Calculated properties

TASK predicts that Li8SnO6 in R-3 (remark: doubtful) has a reciprocal of the direction-averaged inverse hole effective mass of 2.219 m_e.
PBE predicts that PbSnHf2O6 in P4/mmm (remark: doubtful) has a reciprocal of the direction-averaged inverse hole effective mass of 0.433 m_e.
RPBE predicts that Ge4S2SeTe in Cm has a reciprocal of the direction-averaged inverse hole effective mass of 0.503 m_e.
PBEsol predicts that a nanosheet of YSnSbS4 has a reciprocal of the direction-averaged inverse hole effective mass of 0.302 m_e.
rev-vdW-DF2 gives PbBeS2 in P-6m2 a reciprocal of the direction-averaged inverse hole effective mass of 0.912 m_e.
GFN1-xTB (tight binding) predicts that HfTi3O8 in C2/m (shear strain of +3.6% between the [001] and [010] directions) has a reciprocal of the direction-averaged inverse hole effective mass of 0.826 m_e, an energy relative to the unstrained structure of 3.519 meV per atom and a τ_shear of 3.229 GPa.
RPBE+D4 predicts that luzonite Ga3AlAs4 in P-43m (under biaxial strain of +2.4% in the (001) plane) has a reciprocal of the direction-averaged inverse hole effective mass of 0.121 m_e, an energy relative to the unstrained structure of 8.283 meV per atom and an average in-plane stress (tensile positive) of 2.413 GPa.
LDA gives CdZn3Se2Te2 in Pm (P = 1.5 GPa) (remark: doubtful) a reciprocal of the direction-averaged inverse hole effective mass of 0.436 m_e.
PBE gives LaSc2S4I in P4/mmm a reciprocal of the direction-averaged inverse hole effective mass of 0.614 m_e, a polycrystalline shear modulus in the Voigt-Reuss-Hill approximation of 14.62 GPa, a Hill Young's modulus EH of 40.07 GPa, a c11 of 84.40 GPa and a c12 of 54.77 GPa.
r2SCAN predicts that WMoS2Se2 in Pm (ε_biax = -1.5% in the (001) plane, all other strains zero) has a reciprocal of the direction-averaged inverse hole effective mass of 0.844 m_e.
PBEsol predicts that weberite-type Y3TaO7 in C2221 (uniaxial strain ∥ [010]: +2%, transverse dimensions constant) has a reciprocal of the direction-averaged inverse hole effective mass of 1.808 m_e, an energy relative to the unstrained structure of 4.336 meV per atom and a uniaxial stress (tension positive) of 5.607 GPa.
r2SCAN+rVV10 gives Rb4Pd3Ni3S8 in C2 a reciprocal of the direction-averaged inverse hole effective mass of 2.461 m_e.
PBE predicts that a nanosheet of W2Se3S (biaxial strain ε∥ = +2%) (remark: doubtful) has a reciprocal of the direction-averaged inverse hole effective mass of 2.373 m_e.
r2SCAN predicts that GeSSe in Pc (remark: doubtful) has a reciprocal of the direction-averaged inverse hole effective mass of 0.443 m_e.
GLLB-SC gives Si2GeO6 in C2 (uniaxial strain ε = +0.75% along [100]) (remark: doubtful) a reciprocal of the direction-averaged inverse hole effective mass of 4.098 m_e.
PBE predicts that SnGe3SeTe3 in Cm (under biaxial strain of +2% in the (001) plane) has a reciprocal of the direction-averaged inverse hole effective mass of 0.264 m_e, an energy relative to the unstrained structure of 5.535 meV per atom and an average in-plane stress (tensile positive) of 1.521 GPa.
r2SCAN+D3(BJ) gives InGa5Al2Te8 in P3m1 a reciprocal of the direction-averaged inverse hole effective mass of 0.249 m_e.
PBE predicts that Sc3C2I in P-3m1 (lattice fixed to that of Y3C2I) has a reciprocal of the direction-averaged inverse hole effective mass of 0.391 m_e.
SCAN gives TiSiO4 in P2/c (P = 8 GPa) (remark: doubtful) a reciprocal of the direction-averaged inverse hole effective mass of 1.600 m_e.
Measurements on SiC (6H, P63mc) find a hole mass of 1 m_e (p-type, Hall measurements). PBE predicts that 15R-SiC in R3m (under biaxial strain of +2.4% in the (0001) plane) has a reciprocal of the direction-averaged inverse hole effective mass of 0.515 m_e.
PBEsol+D3(BJ) predicts that parascandolaite (KMgF3) (remark: doubtful) has a reciprocal of the direction-averaged inverse hole effective mass of 2.402 m_e.
LDA gives MgZn2O3 in Cmc21 a reciprocal of the direction-averaged inverse hole effective mass of 0.845 m_e.
PBEsol predicts that Cd2Zn2S3Se in P3m1 has a reciprocal of the direction-averaged inverse hole effective mass of 0.318 m_e, a polycrystalline shear modulus in the Voigt-Reuss-Hill approximation of 22.58 GPa, a Hill Young's modulus EH of 60.70 GPa, a c11 of 94.59 GPa and a c12 of 50.76 GPa.
r2SCAN predicts that ZrSnO4 in C2 (under biaxial strain of +1% in the (001) plane) (remark: doubtful) has a reciprocal of the direction-averaged inverse hole effective mass of 3.518 m_e.